Simulation summary

crystal & symmetry & system & theory & remark & electron affinity [eV] & observed \\
\hline
(11$\bar{2}$0) wurtzite aluminium phosphide surface & P6$_3$mc & 7.7 Å film & PBE0@PBE & - & 3.4 & - \\
VSiC2 & P3m1 & (11-20) surface, 7.8 Å film & PBE & - & 4.4 & - \\
(100) In$_5$Sb$_4$Bi surface & Imm2 & 9.3 Å film & AM05 & - & 3.6 & - \\
3R-MoSSe & - & sheet, 1 layer & PBE+D3(BJ) & doubtful & 3.6 & - \\
(110) zinc-blende cadmium(II) oxide surface & - & 7.2 Å film & r2SCAN & - & 5.0 & - \\
PbSiGe2 & Cm & (010) surface, 4.2 Å film & LDA & - & 4.4 & - \\
(010) GaCuSSe surface & Cc & 15.4 Å film & LDA & - & 4.4 & - \\
(11$\bar{2}$0) Cd$_2$STe surface & P3m1 & 8.6 Å film & HSE06 & - & 3.6 & - \\
TiO2 & Pnma & (010) surface, 7.5 Å film & PBE & - & 4.5 & TiO2 (phase not stated): electron affinity 3.9 eV \\
(11$\bar{2}$0) AlGaO$_3$ surface & R3c & 9.8 Å film & PW91 & - & 4.8 & - \\
PtPI & P3m1 & sheet, 1 layer & PBE+D3(BJ) & doubtful & 3.8 & - \\
ordered ScSb$_3$Se$_{0.5}$S$_{0.5}$Te$_5$ & - & sheet & HSE06 & doubtful & 3.9 & - \\